Relaxed structures from a DFT study of C on Si's site at the C core of the basal 90° Shockley partial in SiC (P63mc)

They can include metastable forms and reference structures, such as a clean host or a free molecule. Learned potentials proposed many of the starting structures, and made any amorphous part.

The defect in the dipole's cell (C449Si447, charge -1, net moment 0.9 μB), relaxed in r2SCAN:
896
Lattice="19.5527 -20.1928 -1.5565 17.7566 20.1928 1.5522 0 0 12.3107" pbc="T T T"
Si 8.91 -2.366 -0.161
C 17.58 -17.965 -0.016
Si 19.372 -17.341 -0.01
C 19.457 -15.448 -0.013
Si 15.943 -14.796 -0.012
Si 21.245 -14.827 -0.015
C 15.973 -12.903 -0.012
C 21.288 -12.922 -0.015
Si 14.209 -12.275 -0.011
Si 19.516 -12.289 -0.013
Si 24.856 -12.314 -0.022
C 14.204 -10.4 -0.011
C 19.522 -10.395 -0.012
C 24.866 -10.4 -0.016
Si 12.429 -9.789 -0.012
Si 17.743 -9.765 -0.01
Si 23.085 -9.757 -0.013
Si 28.433 -9.762 -0.017
C 12.408 -7.914 -0.016
C 17.718 -7.871 -0.009
C 23.076 -7.845 -0.01
C 28.443 -7.833 -0.01
Si 8.875 -7.342 -0.026
Si 14.168 -7.281 -0.009
Si 19.488 -7.24 -0.009
Si 24.858 -7.199 -0.009
Si 30.236 -7.206 -0.018
C 8.873 -5.486 -0.048
C 14.123 -5.403 -0.005
C 19.433 -5.35 -0.007
C 24.829 -5.286 -0.004
C 30.263 -5.29 -0.022
Si 10.626 -4.88 -0.008
Si 5.429 -4.774 0.018
Si 15.868 -4.746 -0.004
Si 21.199 -4.706 -0.008
Si 32.085 -4.689 -0.012
Si 26.62 -4.618 0.03
C 10.596 -3.048 0.018
C 15.763 -2.855 0.003
C 21.082 -2.81 -0.01
C 32.168 -2.784 -0.018
Si 13.975 -2.251 0.007
Si 19.261 -2.197 -0.004
Si 24.642 -2.115 0.012
Si 30.378 -2.107 -0.03
C 13.773 -0.364 0.03
C 19.051 -0.312 -0.001
C 36.014 -0.305 -0.008
C 26.565 -2.685 0.09
Si 3.836 -2.227 0.054
C 4.048 -0.342 0.069
Si 5.919 0.191 0.124
Si 11.976 0.231 0.075
C 5.594 -2.853 0.165
Si 27.17 0.537 0.371
Si 9.379 0.195 1.201
C 7.865 -2.972 1.382
Si 25.079 0.534 1.405
C 8.967 2.087 1.412
C 20.233 -17.98 1.531
C 22.122 -15.468 1.526
C 16.809 -15.431 1.526
Si 23.923 -14.859 1.517
Si 18.587 -14.811 1.525
C 13.327 -12.881 1.529
C 18.627 -12.912 1.526
C 23.958 -12.944 1.518
Si 16.86 -12.282 1.526
Si 22.183 -12.298 1.523
C 11.548 -10.408 1.528
C 16.86 -10.397 1.527
C 22.192 -10.395 1.526
C 27.54 -10.411 1.521
Si 9.771 -9.805 1.526
Si 15.085 -9.776 1.528
Si 20.41 -9.762 1.527
Si 25.761 -9.757 1.523
C 9.761 -7.939 1.514
C 15.06 -7.892 1.528
C 20.39 -7.861 1.53
C 25.762 -7.833 1.529
Si 11.526 -7.323 1.528
Si 16.822 -7.255 1.53
Si 22.167 -7.226 1.529
Si 27.55 -7.188 1.533
C 6.252 -5.481 1.519
C 11.502 -5.462 1.532
C 16.768 -5.369 1.533
C 22.117 -5.33 1.531
C 27.558 -5.269 1.546
Si 7.985 -4.851 1.463
Si 13.233 -4.784 1.532
Si 18.523 -4.725 1.533
Si 23.892 -4.676 1.533
Si 29.387 -4.656 1.532
C 2.889 -2.868 1.542
C 13.15 -2.893 1.544
C 18.406 -2.832 1.535
C 23.774 -2.781 1.536
C 29.456 -2.76 1.532
C 6.406 -2.367 1.537
Si 11.376 -2.305 1.531
Si 16.603 -2.215 1.543
Si 21.936 -2.174 1.534
Si 33.123 -2.173 1.526
C 1.344 -0.314 1.548
C 21.689 -0.292 1.531
C 33.365 -0.283 1.5
Si 19.89 0.329 1.541
Si 35.164 0.337 1.521
Si 29.93 0.396 1.524
C 3.352 2.193 1.547
C 19.722 2.221 1.543
Si 5.182 2.779 1.536
Si 10.748 2.754 1.514
Si 16.15 2.822 1.546
Si 21.467 2.865 1.541
Si 31.86 2.893 1.541
C 5.252 4.685 1.532
C 10.687 4.657 1.528
C 16.066 4.713 1.543
C 21.395 4.75 1.546
C 31.924 4.78 1.543
Si 7.056 5.301 1.506
Si 12.467 5.314 1.538
Si 17.837 5.356 1.544
Si 28.428 5.457 1.548
C 7.081 7.225 1.524
C 12.444 7.226 1.54
C 17.799 7.251 1.544
C 23.119 7.283 1.549
C 28.427 7.323 1.544
Si 10.654 7.852 1.536
Si 16.013 7.87 1.543
Si 21.342 7.888 1.545
C 10.658 9.771 1.54
C 16.008 9.765 1.544
C 21.33 9.766 1.544
C 26.643 9.778 1.541
Si 14.23 10.402 1.543
Si 19.561 10.4 1.544
Si 24.867 10.384 1.541
C 14.254 12.308 1.546
C 19.578 12.293 1.546
C 24.864 12.25 1.537
Si 16.043 12.931 1.546
Si 21.355 12.91 1.546
C 16.101 14.824 1.549
Si 27.662 -2.092 1.607
C 11.136 -0.418 1.597
C 16.386 -0.33 1.559
Si 3.149 0.308 1.565
Si 14.563 0.286 1.584
C 14.379 2.179 1.55
C 30.084 2.289 1.557
C 24.91 2.386 1.552
Si 26.663 2.991 1.603
C 26.665 4.847 1.574
Si 23.147 5.404 1.552
Si 26.652 7.916 1.55
C 21.405 14.797 1.55
Si 17.897 15.452 1.55
C 18.013 17.346 1.556
Si 16.263 17.996 1.551
C 6.699 -0.73 1.743
C 28.157 -0.239 1.737
C 8.226 -0.57 2.441
C 5.603 -2.887 2.901
Si 8.761 -2.365 2.899
Si 8.876 -7.332 3.044
C 8.865 -5.467 3.015
Si 5.43 -4.79 3.035
Si 10.606 -4.83 3.048
C 10.539 -2.938 3.044
Si 3.834 -2.243 3.037
Si 24.682 -2.119 3.045
C 24.407 -0.237 3.002
C 30.822 -0.25 3.014
Si 32.566 0.362 3.05
C 6.077 2.087 3.042
Si 7.941 2.709 2.963
C 7.954 4.634 3.022
C 17.576 -17.965 3.064
Si 19.367 -17.342 3.065
C 19.455 -15.448 3.065
Si 15.953 -14.784 3.066
Si 21.244 -14.824 3.064
C 15.98 -12.897 3.067
C 21.287 -12.921 3.062
Si 14.211 -12.277 3.069
Si 19.515 -12.289 3.065
Si 24.858 -12.316 3.055
C 14.206 -10.403 3.068
C 19.521 -10.395 3.066
C 24.868 -10.401 3.062
Si 12.431 -9.794 3.066
Si 17.742 -9.766 3.067
Si 23.085 -9.758 3.065
Si 28.433 -9.762 3.062
C 12.415 -7.924 3.062
C 17.718 -7.873 3.069
C 23.076 -7.846 3.068
C 28.443 -7.832 3.072
Si 14.17 -7.282 3.065
Si 19.487 -7.241 3.069
Si 24.859 -7.2 3.068
Si 30.236 -7.206 3.074
C 14.127 -5.404 3.066
C 19.432 -5.351 3.072
C 24.831 -5.289 3.069
C 30.265 -5.29 3.083
Si 15.868 -4.745 3.072
Si 21.197 -4.707 3.071
Si 32.091 -4.697 3.073
Si 26.622 -4.621 3.075
C 15.761 -2.852 3.079
C 21.076 -2.815 3.071
C 32.187 -2.804 3.078
C 26.572 -2.688 3.078
Si 13.968 -2.246 3.086
Si 19.259 -2.198 3.075
Si 30.416 -2.112 3.069
C 3.968 -0.353 3.103
C 13.691 -0.364 3.14
C 19.041 -0.314 3.074
C 36.003 -0.302 3.073
Si 5.765 0.181 3.123
Si 0.506 0.324 3.092
Si 17.242 0.312 3.087
Si 22.552 0.36 3.05
C 11.66 2.12 3.085
C 17.067 2.205 3.083
C 22.352 2.247 3.082
C 32.712 2.255 3.075
C 27.526 2.376 3.149
Si 2.486 2.828 3.088
Si 13.449 2.783 3.089
Si 18.822 2.844 3.08
Si 24.07 2.929 3.102
Si 34.489 2.872 3.076
Si 29.278 2.997 3.092
C 13.376 4.681 3.08
C 18.74 4.731 3.082
C 24.03 4.802 3.102
C 29.302 4.851 3.083
Si 9.756 5.274 3.062
Si 15.155 5.335 3.082
Si 20.5 5.374 3.084
Si 25.784 5.444 3.108
Si 31.074 5.436 3.082
C 9.759 7.205 3.073
C 15.123 7.239 3.082
C 20.463 7.263 3.084
C 25.77 7.311 3.093
Si 7.979 7.859 3.067
Si 13.333 7.86 3.081
Si 18.684 7.88 3.083
Si 23.995 7.904 3.088
Si 29.312 7.919 3.084
C 13.333 9.767 3.082
C 18.674 9.768 3.083
C 23.983 9.771 3.082
Si 11.553 10.418 3.08
Si 16.9 10.401 3.083
Si 22.21 10.39 3.083
C 11.571 12.342 3.084
C 16.923 12.298 3.084
C 22.216 12.268 3.082
Si 18.704 12.921 3.085
Si 23.988 12.858 3.076
Si 13.369 12.951 3.083
C 18.759 14.809 3.087
C 13.416 14.85 3.084
Si 20.542 15.435 3.086
Si 15.227 15.468 3.087
C 15.335 17.365 3.088
Si 18.916 17.985 3.094
Si 11.811 0.222 3.188
Si 27.879 0.563 3.444
Si 8.32 0.2 4.28
C 8.061 -3.009 4.504
Si 29.972 0.539 4.471
C 8.793 2.07 4.492
C 20.233 -17.98 4.603
C 22.123 -15.466 4.599
C 16.808 -15.434 4.605
Si 23.922 -14.861 4.589
Si 18.588 -14.81 4.606
C 13.324 -12.889 4.608
C 18.627 -12.912 4.605
C 23.959 -12.945 4.593
Si 16.86 -12.281 4.606
Si 22.183 -12.299 4.6
C 11.548 -10.408 4.605
C 16.86 -10.396 4.607
C 22.193 -10.396 4.603
C 27.539 -10.411 4.598
Si 9.772 -9.805 4.6
Si 15.084 -9.774 4.606
Si 20.41 -9.762 4.605
Si 25.761 -9.756 4.601
C 9.761 -7.94 4.584
C 15.059 -7.889 4.606
C 20.392 -7.859 4.607
C 25.761 -7.831 4.607
Si 11.524 -7.32 4.591
Si 16.821 -7.255 4.608
Si 22.169 -7.223 4.607
Si 27.545 -7.18 4.611
C 11.498 -5.455 4.582
C 6.252 -5.446 4.588
C 16.767 -5.369 4.61
C 22.123 -5.325 4.609
C 27.536 -5.245 4.624
Si 8.018 -4.864 4.56
Si 13.239 -4.796 4.604
Si 18.522 -4.725 4.611
Si 23.903 -4.669 4.607
Si 29.342 -4.606 4.608
C 2.934 -2.866 4.597
C 13.164 -2.916 4.61
C 18.405 -2.832 4.614
C 23.808 -2.766 4.599
C 29.34 -2.633 4.605
Si 11.393 -2.363 4.621
Si 6.388 -2.296 4.565
Si 16.604 -2.216 4.618
Si 21.947 -2.172 4.604
Si 33.133 -2.173 4.608
C 1.365 -0.32 4.637
C 16.399 -0.33 4.625
C 21.69 -0.292 4.581
C 33.364 -0.283 4.606
Si 14.589 0.287 4.641
Si 19.888 0.328 4.603
Si 35.163 0.339 4.617
Si 25.117 0.387 4.601
C 3.369 2.183 4.628
C 14.394 2.181 4.623
C 19.717 2.221 4.618
C 24.956 2.286 4.633
C 30.142 2.39 4.62
Si 10.678 2.681 4.595
Si 5.206 2.759 4.615
Si 16.158 2.825 4.622
Si 21.461 2.865 4.618
Si 31.895 2.936 4.618
C 10.653 4.617 4.608
C 5.261 4.671 4.605
C 16.071 4.714 4.62
C 21.392 4.751 4.622
C 31.942 4.809 4.619
Si 7.064 5.286 4.582
Si 12.45 5.294 4.616
Si 17.839 5.357 4.621
Si 23.141 5.416 4.629
Si 28.428 5.447 4.632
C 7.083 7.217 4.602
C 12.436 7.215 4.617
C 17.8 7.252 4.621
C 23.115 7.291 4.626
C 28.427 7.316 4.625
Si 10.652 7.853 4.613
Si 16.014 7.871 4.62
Si 21.34 7.891 4.624
Si 26.653 7.914 4.628
C 10.658 9.771 4.617
C 16.009 9.766 4.621
C 21.328 9.767 4.622
C 26.643 9.775 4.618
Si 14.231 10.405 4.62
Si 19.559 10.4 4.622
Si 24.868 10.385 4.62
C 14.254 12.311 4.622
C 19.577 12.291 4.623
C 24.865 12.254 4.615
Si 16.043 12.932 4.623
Si 21.353 12.907 4.62
C 16.101 14.825 4.625
C 21.404 14.793 4.618
Si 17.897 15.453 4.626
C 18.011 17.35 4.631
Si 16.259 17.997 4.629
Si 27.382 -2.064 4.673
C 6.588 -0.411 4.686
Si 3.18 0.295 4.66
Si 26.669 2.972 4.676
C 26.663 4.834 4.65
C 11.015 -0.534 4.834
C 26.892 -0.232 4.799
C 9.472 -0.553 5.507
Si 8.968 -2.382 5.975
C 17.582 -17.966 6.139
Si 19.374 -17.342 6.145
C 19.459 -15.449 6.142
Si 15.943 -14.795 6.144
Si 21.247 -14.828 6.14
C 15.973 -12.903 6.144
C 21.289 -12.922 6.141
Si 14.209 -12.275 6.144
Si 19.517 -12.289 6.142
Si 24.856 -12.315 6.133
C 14.204 -10.4 6.144
C 19.522 -10.395 6.144
C 24.866 -10.401 6.139
Si 12.428 -9.789 6.143
Si 17.743 -9.765 6.145
Si 23.085 -9.757 6.142
Si 28.433 -9.762 6.138
C 12.407 -7.914 6.139
C 17.718 -7.871 6.146
C 23.076 -7.845 6.145
C 28.443 -7.832 6.145
Si 8.879 -7.35 6.123
Si 14.167 -7.281 6.145
Si 19.488 -7.24 6.147
Si 24.858 -7.199 6.146
Si 30.236 -7.206 6.137
C 8.885 -5.502 6.096
C 14.123 -5.403 6.148
C 19.432 -5.35 6.149
C 30.264 -5.29 6.134
Si 10.639 -4.884 6.139
Si 5.408 -4.809 6.13
Si 21.199 -4.706 6.147
Si 32.086 -4.689 6.143
C 10.646 -3.054 6.149
C 5.496 -2.925 6.113
C 21.082 -2.81 6.146
C 32.169 -2.784 6.139
Si 30.379 -2.107 6.126
C 24.231 -0.261 6.104
C 36.017 -0.306 6.147
C 30.644 -0.217 6.079
Si 22.487 0.351 6.131
Si 32.501 0.372 6.125
C 11.684 2.12 6.14
Si 7.949 2.715 6.083
C 7.958 4.64 6.121
Si 9.758 5.28 6.142
Si 7.979 7.86 6.144
Si 23.988 12.876 6.15
C 24.829 -5.286 6.152
Si 15.868 -4.747 6.15
Si 26.62 -4.618 6.185
C 15.763 -2.856 6.156
C 26.564 -2.685 6.246
Si 13.976 -2.253 6.158
Si 3.799 -2.235 6.158
Si 19.26 -2.197 6.152
Si 24.642 -2.115 6.168
C 13.777 -0.366 6.183
C 4.055 -0.346 6.223
C 19.051 -0.312 6.154
Si 11.983 0.228 6.226
Si 0.503 0.323 6.163
Si 17.236 0.311 6.167
C 6.1 2.132 6.176
C 17.064 2.204 6.163
C 22.343 2.247 6.153
C 32.7 2.256 6.154
C 27.515 2.354 6.227
Si 2.488 2.832 6.163
Si 13.461 2.794 6.153
Si 18.822 2.841 6.16
Si 24.065 2.934 6.156
Si 29.271 2.947 6.176
Si 34.483 2.866 6.156
C 13.381 4.688 6.155
C 18.74 4.729 6.16
C 24.028 4.804 6.16
C 29.294 4.821 6.169
Si 15.158 5.338 6.157
Si 20.5 5.373 6.162
Si 25.784 5.443 6.182
Si 31.066 5.423 6.16
C 9.761 7.209 6.15
C 15.124 7.24 6.158
C 20.463 7.262 6.162
C 25.77 7.311 6.169
Si 13.334 7.859 6.155
Si 18.684 7.879 6.161
Si 23.994 7.904 6.165
Si 29.312 7.92 6.161
C 13.335 9.765 6.157
C 18.674 9.766 6.16
C 23.983 9.771 6.16
Si 11.556 10.414 6.157
Si 16.9 10.4 6.16
Si 22.212 10.393 6.159
C 11.576 12.331 6.162
C 16.922 12.299 6.161
C 22.217 12.273 6.158
Si 13.371 12.949 6.163
Si 18.704 12.922 6.161
C 13.422 14.847 6.167
C 18.763 14.811 6.162
Si 20.552 15.433 6.158
Si 15.23 15.467 6.166
C 15.341 17.363 6.169
Si 18.939 17.98 6.162
Si 5.93 0.239 6.274
Si 27.17 0.537 6.527
Si 9.397 0.207 7.352
C 8.069 -3.027 7.522
Si 8.026 -4.874 7.617
Si 25.079 0.534 7.56
C 8.965 2.095 7.564
C 20.235 -17.982 7.686
C 22.123 -15.468 7.682
C 16.809 -15.431 7.681
Si 23.924 -14.858 7.676
Si 18.588 -14.811 7.68
C 13.327 -12.881 7.684
C 18.628 -12.912 7.681
C 23.959 -12.944 7.675
Si 16.86 -12.282 7.682
Si 22.183 -12.298 7.679
C 11.548 -10.408 7.684
C 16.86 -10.396 7.683
C 22.192 -10.395 7.681
C 27.54 -10.41 7.676
Si 9.771 -9.805 7.682
Si 15.084 -9.775 7.684
Si 20.41 -9.762 7.683
Si 25.76 -9.757 7.679
C 9.76 -7.94 7.67
C 15.059 -7.891 7.683
C 20.39 -7.861 7.685
C 25.762 -7.833 7.684
Si 11.525 -7.322 7.684
Si 16.821 -7.255 7.686
Si 22.167 -7.226 7.684
Si 27.55 -7.188 7.689
C 11.502 -5.461 7.688
C 6.253 -5.449 7.674
C 16.766 -5.369 7.689
C 22.117 -5.33 7.687
C 27.558 -5.269 7.701
Si 13.235 -4.785 7.688
Si 18.522 -4.725 7.688
Si 23.892 -4.676 7.689
Si 29.387 -4.656 7.687
C 2.902 -2.87 7.697
C 13.159 -2.895 7.7
C 18.404 -2.832 7.691
C 23.774 -2.781 7.691
C 29.457 -2.76 7.688
Si 6.373 -2.357 7.683
Si 11.388 -2.309 7.685
Si 16.599 -2.216 7.699
Si 21.936 -2.174 7.689
Si 33.127 -2.174 7.681
C 11.147 -0.421 7.747
C 1.347 -0.317 7.704
C 16.385 -0.331 7.715
C 21.689 -0.292 7.687
C 33.367 -0.283 7.655
Si 3.153 0.304 7.721
Si 14.562 0.284 7.74
Si 19.89 0.328 7.697
Si 35.166 0.336 7.677
Si 29.93 0.396 7.679
C 3.355 2.192 7.702
C 14.378 2.177 7.706
C 19.722 2.221 7.698
C 30.084 2.289 7.713
C 24.91 2.386 7.707
Si 5.181 2.792 7.692
Si 10.748 2.757 7.669
Si 16.15 2.821 7.701
Si 21.467 2.865 7.696
Si 31.86 2.893 7.697
C 5.252 4.693 7.687
C 10.687 4.659 7.684
C 16.066 4.712 7.698
C 21.396 4.75 7.702
C 26.665 4.847 7.73
C 31.924 4.781 7.698
Si 7.057 5.304 7.66
Si 12.467 5.315 7.693
Si 17.837 5.355 7.699
Si 23.147 5.404 7.708
Si 28.428 5.457 7.704
C 7.081 7.227 7.679
C 12.445 7.226 7.695
C 17.798 7.251 7.699
C 23.119 7.284 7.705
C 28.426 7.324 7.7
Si 10.655 7.853 7.691
Si 16.013 7.87 7.698
Si 21.342 7.888 7.701
Si 26.652 7.918 7.705
C 10.659 9.772 7.696
C 16.008 9.765 7.699
C 21.33 9.767 7.699
C 26.642 9.78 7.696
Si 14.23 10.402 7.698
Si 19.559 10.397 7.7
Si 24.866 10.388 7.697
C 14.255 12.309 7.701
C 19.573 12.287 7.7
C 24.861 12.258 7.691
Si 16.044 12.931 7.701
Si 21.348 12.901 7.698
C 16.103 14.824 7.703
C 21.392 14.781 7.698
Si 17.901 15.451 7.703
C 18.025 17.345 7.703
Si 16.27 17.995 7.703
Si 27.663 -2.092 7.762
Si 26.663 2.991 7.758
C 6.742 -0.524 7.91
C 28.157 -0.239 7.892
C 8.272 -0.524 8.625
Si 8.801 -2.351 9.064
Si 7.939 2.72 9.123
C 17.576 -17.965 9.219
Si 19.367 -17.342 9.22
C 19.455 -15.448 9.22
Si 15.953 -14.784 9.221
Si 21.244 -14.824 9.219
C 15.98 -12.896 9.222
C 21.287 -12.92 9.218
Si 14.211 -12.277 9.224
Si 19.515 -12.289 9.22
Si 24.858 -12.316 9.212
C 14.206 -10.402 9.224
C 19.521 -10.395 9.222
C 24.868 -10.401 9.218
Si 12.431 -9.793 9.223
Si 17.742 -9.766 9.223
Si 23.085 -9.758 9.22
Si 28.433 -9.761 9.218
C 12.413 -7.923 9.219
C 17.717 -7.872 9.224
C 23.076 -7.845 9.223
C 28.443 -7.832 9.228
Si 8.878 -7.335 9.206
Si 14.169 -7.281 9.222
Si 19.487 -7.241 9.224
Si 24.859 -7.2 9.223
Si 30.236 -7.206 9.229
C 8.873 -5.476 9.181
C 14.124 -5.403 9.225
C 19.431 -5.351 9.227
C 24.831 -5.289 9.224
C 30.266 -5.29 9.238
Si 5.409 -4.812 9.23
Si 10.611 -4.827 9.209
Si 15.867 -4.745 9.229
Si 21.197 -4.707 9.226
Si 32.092 -4.697 9.228
Si 26.622 -4.621 9.23
C 10.566 -2.934 9.216
C 15.758 -2.852 9.238
C 21.076 -2.815 9.227
C 32.188 -2.804 9.232
C 26.572 -2.688 9.234
Si 3.794 -2.244 9.242
Si 13.963 -2.247 9.248
Si 19.258 -2.198 9.231
Si 24.682 -2.119 9.2
Si 30.417 -2.112 9.224
C 19.041 -0.314 9.229
C 36.005 -0.303 9.229
C 24.407 -0.237 9.157
C 30.823 -0.25 9.169
Si 0.508 0.322 9.248
Si 17.241 0.311 9.243
Si 22.552 0.36 9.206
Si 32.567 0.361 9.205
C 6.069 2.127 9.218
C 11.658 2.119 9.241
C 17.067 2.205 9.238
C 22.352 2.247 9.237
C 32.712 2.255 9.23
Si 2.488 2.827 9.244
Si 13.448 2.782 9.245
Si 18.822 2.844 9.235
Si 34.49 2.871 9.231
Si 29.278 2.997 9.247
C 7.955 4.641 9.178
C 13.375 4.681 9.235
C 18.74 4.731 9.237
C 29.301 4.851 9.238
Si 9.757 5.277 9.218
Si 15.155 5.335 9.238
Si 20.5 5.374 9.239
Si 31.074 5.436 9.237
C 9.76 7.207 9.229
C 15.123 7.239 9.237
C 20.463 7.263 9.239
C 25.77 7.313 9.248
Si 7.979 7.86 9.223
Si 13.333 7.86 9.236
Si 18.683 7.879 9.238
Si 23.995 7.906 9.243
Si 29.312 7.92 9.239
C 13.333 9.767 9.238
C 18.673 9.766 9.238
C 23.984 9.774 9.238
Si 11.554 10.419 9.235
Si 16.9 10.4 9.238
Si 22.211 10.393 9.238
C 11.571 12.343 9.239
C 16.922 12.298 9.24
C 22.216 12.272 9.237
Si 18.702 12.919 9.24
Si 23.987 12.875 9.232
Si 13.37 12.952 9.239
C 18.759 14.808 9.243
C 13.418 14.851 9.24
Si 20.544 15.429 9.241
Si 15.23 15.467 9.242
C 15.343 17.364 9.243
Si 18.923 17.981 9.249
C 5.501 -2.937 9.257
C 13.689 -0.366 9.298
C 3.973 -0.35 9.263
Si 5.762 0.239 9.295
Si 11.81 0.219 9.344
C 27.526 2.376 9.304
Si 24.07 2.93 9.257
C 24.03 4.802 9.257
Si 25.784 5.445 9.264
Si 27.879 0.563 9.599
Si 8.331 0.22 10.446
Si 29.972 0.539 10.626
Si 23.921 -14.859 10.75
C 9.759 -7.937 10.747
C 11.495 -5.451 10.747
Si 8.017 -4.858 10.717
C 8.056 -3.001 10.651
C 21.69 -0.292 10.736
C 8.794 2.083 10.654
Si 7.064 5.288 10.741
C 20.231 -17.978 10.759
Si 22.038 -17.359 10.763
C 22.121 -15.465 10.755
C 16.807 -15.434 10.76
Si 18.588 -14.81 10.76
C 13.324 -12.888 10.763
C 18.627 -12.912 10.76
C 23.958 -12.943 10.751
Si 16.86 -12.281 10.762
Si 22.182 -12.298 10.756
C 11.548 -10.407 10.761
C 16.86 -10.396 10.762
C 22.192 -10.395 10.759
C 27.539 -10.411 10.753
Si 9.771 -9.803 10.759
Si 15.084 -9.773 10.762
Si 20.41 -9.762 10.761
Si 25.761 -9.755 10.757
C 15.059 -7.889 10.762
C 20.392 -7.859 10.762
C 25.761 -7.831 10.762
Si 11.523 -7.317 10.751
Si 16.821 -7.255 10.763
Si 22.169 -7.223 10.762
Si 27.545 -7.18 10.767
C 6.252 -5.442 10.77
C 16.767 -5.369 10.767
C 22.124 -5.324 10.764
C 27.536 -5.245 10.78
Si 13.237 -4.795 10.765
Si 18.522 -4.725 10.766
Si 23.903 -4.669 10.762
Si 29.342 -4.606 10.763
C 2.935 -2.864 10.801
C 13.156 -2.916 10.78
C 18.405 -2.832 10.77
C 23.808 -2.766 10.755
C 29.341 -2.633 10.76
Si 11.381 -2.364 10.798
Si 6.387 -2.288 10.813
Si 16.603 -2.216 10.775
Si 21.947 -2.172 10.759
Si 33.133 -2.173 10.763
Si 27.382 -2.064 10.828
C 6.591 -0.402 10.835
C 1.364 -0.319 10.795
C 16.398 -0.33 10.781
C 33.364 -0.283 10.761
Si 3.177 0.298 10.819
Si 14.587 0.288 10.798
Si 19.888 0.328 10.758
Si 35.163 0.339 10.772
Si 25.118 0.388 10.756
C 3.369 2.186 10.788
C 14.394 2.181 10.779
C 19.717 2.221 10.773
C 24.956 2.286 10.789
C 30.143 2.39 10.776
Si 10.678 2.685 10.752
Si 5.205 2.767 10.787
Si 16.158 2.825 10.777
Si 21.461 2.865 10.774
Si 31.895 2.936 10.773
Si 26.669 2.973 10.831
C 10.654 4.62 10.764
C 5.26 4.676 10.771
C 16.071 4.714 10.775
C 21.393 4.751 10.777
C 26.663 4.834 10.805
C 31.942 4.809 10.774
Si 12.45 5.296 10.771
Si 17.839 5.357 10.776
Si 23.141 5.417 10.784
Si 28.428 5.448 10.787
C 7.084 7.218 10.758
C 12.437 7.215 10.773
C 17.8 7.252 10.777
C 23.115 7.292 10.781
C 28.426 7.318 10.78
Si 10.653 7.853 10.769
Si 16.014 7.871 10.776
Si 21.34 7.892 10.779
Si 26.652 7.917 10.784
C 10.658 9.772 10.773
C 16.009 9.766 10.777
C 21.328 9.769 10.778
C 26.642 9.779 10.775
Si 14.231 10.405 10.776
Si 19.558 10.398 10.778
Si 24.867 10.391 10.776
C 14.254 12.312 10.778
C 19.573 12.287 10.779
C 24.862 12.264 10.773
Si 16.044 12.932 10.779
Si 21.347 12.901 10.778
C 16.103 14.825 10.781
C 21.391 14.78 10.78
Si 17.901 15.453 10.784
C 18.024 17.349 10.793
Si 16.267 17.996 10.787
C 11.007 -0.534 10.997
C 26.893 -0.232 10.954
C 9.465 -0.547 11.671
C 30.644 -0.217 12.234
Si 7.949 2.711 12.245
C 24.231 -0.261 12.26
Si 0.5 0.325 12.319
Si 17.236 0.311 12.323
Si 22.488 0.351 12.286
Si 32.501 0.372 12.28
C 6.106 2.105 12.347
C 11.685 2.122 12.296
C 17.065 2.204 12.318
C 22.343 2.247 12.308
C 32.7 2.256 12.309
Si 13.461 2.795 12.308
Si 18.822 2.841 12.315
Si 24.065 2.934 12.311
Si 29.272 2.947 12.331
Si 34.483 2.866 12.31
C 7.957 4.637 12.279
C 13.381 4.688 12.31
C 18.74 4.729 12.316
C 24.028 4.804 12.315
C 29.294 4.821 12.324
Si 9.757 5.279 12.298
Si 15.158 5.338 12.312
Si 20.5 5.373 12.317
Si 25.784 5.443 12.337
Si 31.066 5.423 12.315
C 9.76 7.208 12.306
C 15.124 7.24 12.314
C 20.463 7.262 12.317
C 25.77 7.311 12.324
Si 7.979 7.86 12.3
Si 13.334 7.859 12.311
Si 18.684 7.879 12.317
Si 23.994 7.904 12.32
Si 29.312 7.921 12.317
C 13.335 9.765 12.313
C 18.674 9.767 12.317
C 23.983 9.771 12.314
Si 11.556 10.414 12.313
Si 16.9 10.401 12.316
Si 22.212 10.394 12.316
C 11.576 12.331 12.317
C 16.923 12.299 12.318
C 22.218 12.275 12.316
Si 13.371 12.949 12.319
Si 18.704 12.922 12.318
Si 23.987 12.879 12.317
C 13.422 14.847 12.322
C 18.764 14.812 12.322
Si 20.553 15.435 12.326
Si 15.23 15.467 12.321
C 15.342 17.364 12.323
Si 18.939 17.981 12.342
C 27.515 2.354 12.383
